Calculated properties

rhombohedral MgZnSi2O6 (R3, no. 146), Zn_Mg[0] defect, 40-atom cell, chemical potentials of the pure elements | DFT (PBE) (remark: doubtful: it includes the strain energy of another functional's geometry) | defect formation energy: 2.76 eV
monoclinic ordered WS0.25Se1.75 (Pm, no. 6), v_W[0] defect (site 2 of 4), 24-atom cell, chemical potentials of the pure elements | PET-OMat-S (machine-learned potential) (remark: doubtful: it includes the strain energy of another functional's geometry) | defect formation energy: 4.74 eV
monoclinic CsBi (P2_1/c, no. 14), Cs_i[0] defect, Cs-rich environment, 32 atoms per supercell | DFT (PBE) | defect formation energy: 0.60 eV
NiCuSb2 (P-3m1), neutral Cu-on-Ni antisite, 36-atom cell, from the pure elements | DFT (PBEsol) | defect formation energy: 0.78 eV
rhombohedral ScTiH4 (R-3m, no. 166), Sc_Ti[0] defect, 24-atom cell, chemical potentials of the pure elements | DFT (PBEsol) | defect formation energy: -0.53 eV
trigonal CoNiCu (P3m1, no. 156), v_Co[0] defect, 27-atom cell, chemical potentials of the pure elements | DFT (PBEsol) | defect formation energy: 1.66 eV
trigonal Ge5Sn (P3m1, no. 156), v_Ge[0] defect (site 3 of 5), Sn-rich environment, 24 atoms per supercell | DFT (PBE) | defect formation energy: 2.21 eV
tetragonal Ga4P2SbAs (I-4, no. 82), v_As[0] defect, 40-atom cell, chemical potentials of the pure elements | DFT-LDA (remark: doubtful: it includes the strain energy of another functional's geometry) | defect formation energy: 3.57 eV